Computed values

PBEsol run on ordered Hf0.6Ti0.4N (Immm), point defect C_N (site 3 of 3), 10% C doping finished: DOS within ~0.4 eV of EF = 0.357 states/eV per atom
HSE06@PBE run on Cs5RbCl6 (P-3m1), (10-10) surface, 8.4 Å film finished: VBM depth below vacuum = 6.38 eV
r2SCANh run on CdBe3SSe3 (R3m), I substituting for S, 1 in 4 finished: computed widest DOS gap near the Fermi level EF = 3.307 eV, computed electronic gap between occupied and empty levels = 0.000 eV
PBEsol run on SrHfO3 (Pnma), (100) surface, 11.5 Å film finished: mean nearest-neighbor separation = 2.100 Å, vertical distance between the film's topmost and bottommost nuclei = 10.51 Å, shortest interatomic contact = 1.923 Å
PBE run on Cl1 Cs1 I5 Rb1 Sn1 (Imm2) finished: frequency of the highest optical mode at Γ in the computed cell = 242.4 cm-1
vdW-DF-cx run on Nb2Si3C5 (Imm2) finished: DOS within ~0.4 eV of EF = 0.489 states/eV per atom
PBEsol+D3(BJ) run on ordered Sn0.25Si0.75C (11-20) surface (P3m1), 8.0 Å thick film finished: conduction band minimum below the vacuum level = 4.73 eV
PBEsol run on HfTiN2 (P4/mmm) finished: cell parameter a = 3.094 Å, lattice parameter c = 4.366 Å, mass per unit volume = 10.11 g/cm³, mean nearest-neighbor separation = 2.183 Å, shortest interatomic contact = 2.183 Å